Within r²SCAN, ordered Hf0.25Ti0.75MoN in #107 is found to have a mean atomic volume of 12.2 Å3/atom.
Zirconium substituting for yttrium in SnYLa2N in #10 (1-in-6 replacement) was studied in GGA-PBEsol, where its density of states N(E) averaged over approximately E_F ± 0.4 eV equals 0.731 states/eV per atom.